{"compound": "Tl3MnReO8", "space_group": "Cm", "method": "PBE+U", "cell length a [Å]": 10.41, "unit cell dimension b [Å]": 6.178, "unit-cell parameter c [Å]": 8.429, "cell angle beta (conventional cell) [degrees]": 115.3}
{"compound": "Cu2Te", "space_group": "I41/amd", "method": "revTPSS", "theoretical bandgap energy [eV]": 0.00, "lab value": "Cu2Te (hexagonal): band gap = 1.1 eV (300 K, direct, uncertain)"}
{"compound": "KTlBr2", "space_group": "P-3m1", "method": "GGA-PBEsol", "lowest Γ-point phonon frequency excluding acoustic modes (imaginary reported as negative) [1/cm]": 40.05, "mean clamped-ion dielectric constant": 3.608, "direction-averaged n(0)": 1.899, "signed birefringence (nε − nω)": -0.021}
{"compound": "Ge5Si3", "space_group": "P3m1", "method": "PBEsol0", "theoretical bandgap energy [eV]": 1.46}
{"compound": "Ga4TeSe2S", "space_group": "P3m1", "system": "-3.6% biaxial strain in the (0001) plane", "method": "r²SCAN+D4", "lowest Γ-point phonon frequency excluding acoustic modes (imaginary reported as negative) [1/cm]": 16.74}
{"compound": "InI", "space_group": "Cmcm", "system": "-1.6% uniaxial strain along [010]", "method": "GGA-PBEsol", "remark": "doubtful", "reciprocal of the direction-averaged inverse hole effective mass [m_0]": 0.185}
{"compound": "TiAl2", "space_group": "Cmmm", "system": "-3.6% biaxial strain in the (001) plane", "method": "GGA-PBE", "density of states N(E) averaged over approximately EF ± 0.2 eV [states/eV per atom]": 0.409, "strain-induced change in total energy [meV per atom]": 30.08, "average in-plane stress (tensile positive) [GPa]": -8.944}
{"compound": "InBiSe2", "space_group": "R-3m", "method": "GGA-PBEsol", "ΔEf [eV per atom]": -0.38}
{"compound": "tungsten diselenide", "system": "freestanding sheet, -1% biaxial strain in its plane", "method": "GFN1-xTB (tight binding)", "strain-induced change in total energy [meV per atom]": 2.445, "average in-plane stress (tensile positive) [N/m]": -1.282}
{"compound": "AlNbO4", "space_group": "P21/c", "method": "GGA-PBEsol", "V/N [Å³ per atom]": 9.4}
{"compound": "ordered W0.5Mo0.5O3", "space_group": "P4/mmm", "system": "at 4 GPa", "method": "GGA-PBEsol", "theoretical bandgap energy [eV]": 0.00}
{"compound": "Ba2TiSnO6", "space_group": "P4/mmm", "system": "+3% uniaxial strain along [100]", "method": "GGA-PBEsol", "V/N [Å³ per atom]": 13.6}